Task: estimate the PBEsol result for the (101) surface of Ca5Mg4Al in P4/mmm (7.6 Å film) (remark: doubtful).
Answer: DOS within ~0.2 eV of E_F 0.955 states/eV per atom

Q: What does HSE06 give for a neutral Te vacancy (site 3 of 4) in Th7Te12 (thorium telluride) in P-6, No. 174 (38 atoms/cell)?
A: The DOS within ~0.4 eV of E_F is 0.282 states/eV per atom.

Q: What does BEEF-vdW give for a (10-10) slab of Fe2Co2PtNi intermetallic in P-3m1, No. 164 (t_film = 7.0 Å) (remark: doubtful: the cells may differ in a second way, such as a distortion that only some of them made, so their differences needn't come from the stated change)?
A: The WF is 4.81 eV.

Task: estimate the HSE06 result for a (11-20) slab of CrRh3 intermetallic in P-6m2, No. 187 (t_film = 8.0 Å).
Answer: calculated VBM–CBM gap 0.00 eV

Task: estimate the N12 result for LaPtAs (lanthanum platinum arsenide) in P-6m2, No. 187.
Answer: E_form -1.29 eV atom⁻¹

Task: estimate the r2SCAN result for TiVC (titanium vanadium carbide) in I-4m2, No. 119.
Answer: mean atomic volume 12.2 Å³/atom

Q: What does PBEsol give for a (001) slab of ZnSb2 (zinc antimonide) in P43212, No. 96 (t_film = 10.5 Å)?
A: The electron affinity is 3.71 eV.

Task: estimate the BEEF-vdW result for SrBi2HfS4O2 in P1, No. 1 (remark: doubtful: it includes the strain energy of another functional's geometry).
Answer: excess enthalpy over a mechanical mixture of R3 SrBi2HfO6 and R3 SrBi2HfS6 -21.16 meV/atom

Task: estimate the PBEsol result for a neutral Sb-on-In antisite defect in InSbTe2 in P4/mmm, No. 123 (32 atoms/cell).
Answer: calculated highest occupied to lowest unoccupied eigenvalue gap 0.000 eV

Task: estimate the PBEsol result for a (010) slab of Y2CrMnO6 (yttrium chromium manganese oxide) in P21/c, No. 14 (t_film = 8.5 Å) (remark: not the ground state).
Answer: net spin moment 0.70 μ_B/atom

Task: estimate the PBEsol+DMFT result for a Sn-for-Mg substitution in MgMnP (magnesium manganese phosphide) in P4/nmm, No. 129 (substituted fraction x = 1/8).
Answer: maximum dynamically screened moment of a d shell in the paramagnetic state 2.793 μB and maximum instantaneous local moment of a d shell 3.115 μB

Task: estimate the SevenNet-0 (machine-learned potential) result for Au3Cu in Pm-3m.
Answer: E_form -0.01 eV atom⁻¹
When Au3Cu (phase not stated) is measured, the formation enthalpy is -16.1 kJ/mol (298 K).